DFT results

## isolated Co adatom on Ru(0001) with 25% Al in the top layer
RPBE results
remark: the same calculation in r2SCAN+rVV10 missed its lab check on metal adatoms; the added element's arrangement is assumed
adsorption energy from the free atom (negative if bound): -3.503 eV

## Cu self-adatom on Cu(111) with 25 at.% Cr in the outermost layer
r2SCAN+rVV10 results
remark: this method missed its lab check on metal adatoms; the added element's arrangement is assumed
adsorption energy from the free atom (negative if bound): -3.360 eV

## a single W adatom on W(110) under 1.5% of biaxial tension
r2SCAN+rVV10 results
remark: this method missed its lab check on metal adatoms
adsorption energy from the free atom (negative if bound): -7.074 eV